DFT results

When monoclinic BiYO3 in C2/c is calculated with DFT-r2SCAN, the electron effective mass is 0.69 m₀.